Computed values

| formula | system | method | remark | net spin within the atom's Voronoi cell [electrons] |
|---|---|---|---|---|
| diamond cubic Si | Au interstitial defect (Au_i), charge 0, spin 1/2, about Td symmetry, nucleus: Si with 4 Si at 2.34 to 2.44 Å and 1 Au at 2.49 Å, 2.49 Å from the atom with the most spin, mean of 4 alike | r2SCAN on HSE06 geometries | this charge is never the stable one; probably depends on the cell's size | 0.022 |